W_Zr in a-Ru$_{50}$Zr$_{50}$ (mean across local environments, one per site) was studied in RPBE on r2SCAN geometries (remark: not checked against measurements; a learned potential made the glass; only 1 site gave a value; sites were chosen for an easy hop of the host's atom), where its energy gained on bringing a Zr vacancy from far away to a neighbouring site equals -0.12 eV and its E$_{m}$ into a neighbouring V_Zr equals 0.69 eV.
Mo on Zr's site in amorphous Zr41Si11N48 (mean over sites) was studied in PBEsol on r2SCAN geometries (remark: not checked against measurements; a learned potential made the glass; sites were chosen for an easy hop of the host's atom), where its energy gained on bringing a Zr vacancy from far away to a neighbouring site equals 0.01 eV, its E$_{m}$ into a neighbouring V_Zr equals 1.81 eV and its ΔQ relative to Zr self-diffusion (ΔE$_{m}$ − E$_{b}$, vacancy mechanism, E$_{b}$ > 0 for attraction) equals -0.41 eV.
Rh on Zr's site in amorphous Zr41Si11N48 (mean over sites) was studied in RPBE on r2SCAN geometries (remark: not checked against measurements; a learned potential made the glass; some hops don't start from their lowest state; some hops differ from the host atom's; sites were chosen for an easy hop of the host's atom), where its energy gained on bringing a Zr vacancy from far away to a neighbouring site equals -0.29 eV and its ΔQ relative to Zr self-diffusion (ΔE$_{m}$ − E$_{b}$, vacancy mechanism, E$_{b}$ > 0 for attraction) equals -0.50 eV.